Simulation summary

At the HSE06 on r2SCAN geometries level, Zn-site-doped ZnO (P63mc, [La]/([La]+[Zn]) = 6.25%, N_La = 2.6×10²¹ cm⁻³) (periodic array of neutral dopants, at the undoped r2SCAN lattice, no spin-orbit coupling) (remark: this method missed its lab check) shows a rigid-band optical mass m*_opt along c of the undoped crystal at matched electron density of 0.538 m0 and an in-plane (⊥ c) electron optical mass for the rigid-band host at equal carrier concentration of 0.557 m0. At the r2SCAN+rVV10 level, a free-standing ZrO2 slab (parent phase: polar orthorhombic Pca21, orientation: (001), cation layers: 6) (polar axis c, 1×2 cell, with 1 × (O²⁻ added on the positive face and O²⁻ taken off on the negative face) per 53 Å² cell) (remark: not checked against measurements) shows a surface stress fxx (x along the 5.06 Å cell edge, tensile > 0) of 1.14 N/m, a surface stress in the in-plane direction orthogonal to the 5.06 Å edge of the surface cell (positive values tensile) of 1.01 N/m and an absolute shear surface stress along the 5.06 Å lattice vector of 0.02 N/m. At the harmonic transition-state theory on r2SCAN+rVV10//rev-vdW-DF2 level, the reaction SiCl2I* → SiClI* + Cl* on Si-terminated C49-TiSi2(021) (axes a < c < b) (remark: the same calculation in rev-vdW-DF2 missed its lab check on barriers; the barrier may be far too high, as the path may not begin at the reactant's lowest pose) shows a log₁₀(k_−1/s⁻¹), reverse step, per site with θ = 1 for each reacting adsorbate, T = 300 °C of 1.4. According to optB88-vdW//rev-vdW-DF2, the reaction SiCH3* + H* → CH4* + Si* on Ru/Si-terminated CsCl-type RuSi(110) (remark: not checked against measurements) has a ΔrE for separately adsorbed species of 0.38 eV. At the LC-ωPBE-D3(BJ)/SMD//B3LYP-D4 level, Ge–O bond cleavage in GeH3-OH by HF with H3O⁺ in aqueous solution (3 further explicit waters, etchant at 1 mol/L, its parts already together, associative path) (remark: this method missed its lab check) shows a Gibbs energy change ΔG for forming the prereaction complex from the separated reactants at 25 °C of 17.1 kJ mol⁻¹, a Gibbs energy of the addition intermediate at 25 °C measured from the isolated reactants of 10.6 kJ mol⁻¹, a G(TS2) − G(separated reactants) for the Ge–O bond-breaking step at 25 °C of 14.7 kJ mol⁻¹ and a ΔGPC relative to isolated reactants (T = 25 °C) of 4.0 kJ mol⁻¹. According to r2SCAN-D4//ωB97X-D3(BJ), gaseous Si(OEt)2 (name: diethoxosilicon) (remark: not checked against measurements; more diffuse functions might bind the anion more; the ion is at best metastable) has an EA_ad of -0.02 eV and a vertical electron detachment energy of the anion of 0.31 eV. At the PBEsol level, polar orthorhombic Hf0.5Zr0.5O2 with C substituting for 12.5% of the cations (stress-free, one quasi-random Hf14Zr14C4O64 cell) (remark: not checked against measurements) shows an average high-frequency dielectric constant ε∞ of 4.96. According to r2SCAN+rVV10, adsorbed N2O on a fluorinated monoclinic HfO2 (-111) surface carrying 18.3 F atoms per nm² (coverage 0.76 per nm², intact) (remark: the surface is metastable, as it has a lower form) has a shortest bond from adsorbate O to surface Hf of 2.70 angstrom, a largest change in nitrogen-oxygen bond length on adsorption of 0.012 angstrom and a largest change in N-N bond length on adsorption of -0.007 angstrom.